Calculations on the reaction AlEt3 → C6H14Al* + H* (by C-H scission; AlEt3 = triethylaluminium) on bare W(110) surface (1.13 nm² supercell) with r2SCAN+rVV10 yield a Bader charge of the reacting W atom at the transition state of 0.11 e, a Bader charge of the reacting C atom at the transition state of -0.84 e and a Bader charge of the reacting H atom at the transition state of -0.27 e.